Simulation summary

ZnGePAs (R3m), neutral zinc vacancy, relative to the pure elements, supercell of 28 atoms by revPBE+D3(BJ) -> E_f 2.38 eV
ordered Ga₀.₅Al₀.₅N (P3m1), neutral aluminum vacancy, 36 atoms per supercell by PBE+D3(BJ) -> calculated maximum bandgap in the neighbourhood of the Fermi energy 2.219 eV, calculated energy of the lowest unoccupied state relative to the highest occupied state 0.251 eV
SnGe₄SiN₈ (C2/m) by MACE-MPA-0 (machine-learned potential) -> incompressibility 196 GPa
SnSi2Ge3 (I-4m2) by PET-OMAD-S (machine-learned potential) -> lowest optical phonon frequency at Γ (imaginary shown as negative) 52.96 cm^-1
PtNiAl₂ (Pmn2₁), (100) slab, 6.2-Å-thick slab by LDA (remark: doubtful: it includes the strain energy of another functional's geometry) -> E_surf 2.09 J m⁻²
HfTaS₂Se₂ (P2/m) by PBE+D3(BJ) -> volume 21.1 Å³/atom
Cu₃AlIn₂O₆ (C2/m) by PBE (remark: doubtful) -> hole effective mass mh* harmonically averaged over directions 4.891 m_e
WVS₂Se₂ (P3m1), nitrogen dopant on a sulfur site (next to 3 W), 1/8 substitution by r2SCAN+D3(BJ) -> DOS within ~0.4 eV of EF 0.202 states/eV per atom, spin polarisation of the electronic states near the Fermi level -34.87 %, net magnetic moment of the simulation cell (spin only) 3.941 Bohr magnetons, largest on-site spin moment 1.043 Bohr magnetons
HfSnO₄ (Cmmm), (100) slab, 13.7-Å-thick slab by PBE -> nearest-neighbor distance averaged over all atoms 2.040 Å, film thickness t from the outermost nuclear positions 13.04 Å, minimum interatomic distance 1.967 Å
lithium hydroxide (P4/nmm), lead dopant on a lithium site, (001)-oriented, in-plane biaxial strain of -1%, 1 of 8 sites doped by PBE+D3(BJ) (remark: doubtful) -> net magnetic moment of the simulation cell (spin only) 0.938 Bohr magnetons
ordered Ga₀.₅In₀.₅P (C2/m), arsenic dopant on a phosphorus site, 1/18 substitution by r²SCAN (remark: doubtful: it includes the strain energy of another functional's geometry) -> substitution energy -0.05 eV
copper aluminum ditelluride (R3̄m), (112̄0) slab, 6.0-Å-thick slab by PBE -> WF 4.49 eV